Calculated properties

## O_i point defect near the interface of a-Al2O3 on a-InGa3Zn2O8, 2.2 Å into the amorphous InGa3Zn2O8 from interface 1, bonded to 1 Al + 1 In + 1 Zn at charge +2, bonded to 2 Al + 1 Ga + 1 Zn at charge -2
r2SCAN results
remark: one site in one model; the glass itself may hold the carrier; includes a wider rearrangement of the stack; the defect moves or rebonds away from this site; not converged with the cell's size; its depth differs with its charge; the same calculation in HSE06 missed its lab check
ε(0/-2) − E_VBM, a-InGa3Zn2O8: 0.97 eV

## substitutional Zn on an Hf site near the amorphous HfO2/amorphous InGa3Zn2O8 interface, 0.1 Å into the amorphous InGa3Zn2O8 from interface 1, at a site bonded to 6 O
HISS results
remark: one site in one model; a metastable level in HSE06; includes a wider rearrangement of the stack; involves a charge at which the stack's own anions bond to each other; not converged with the cell's size; the same calculation in HSE06 missed its lab check
ε(+1/0) − E_VBM, a-InGa3Zn2O8: 2.31 eV